Compound; System; Theory; Remark; Forward reaction barrier from the adsorbed state [eV]; Transition-state energy relative to the separated reactants [eV]; Reverse reaction barrier relative to the adsorbed product state [eV]; Energetic span δE, max(Ej − Ei) with state j after state i, desorption included [eV]
α-cristobalite SiO2(101) with 4.9 Q3 silanols (single Si-OH) per nm²; reaction O-H* + CrO2Cl2 → O-CrO2Cl* + HCl (first ligand exchange), 1.63 nm² cell; r2SCAN+rVV10; this method missed its lab check on barriers; 0.69; 0.25; 0.50; 0.69